Computed values

compound & symmetry & functional & result \\
\hline
La4PdO7 & C2/m & r²SCAN & CBM effective mass 0.52 m_e \\
Mg6AgAu3 & P21/m & r²SCAN & plasma frequency ω_p 6.26 eV; Fermi velocity v_F (rms) 9.99 ×10⁵ m/s; interconnect figure of merit ρλ 13.2 ×10⁻¹⁶ Ω m²; lowest plasma frequency ω_p 5.83 eV; highest plasma frequency ω_p in any direction 6.85 eV; product of bulk resistivity and mean free path (ρ_0λ) along the optimal axis 11.1 ×10⁻¹⁶ Ω m² \\
ZrAgZn17 & R3m & r²SCAN & E_form -0.09 eV/atom \\
Cs2Na(CO3)2 & R-3m & r²SCAN & slope of ln(magnetic moment) vs. ln(volume) 0.05; B 22.7 GPa \\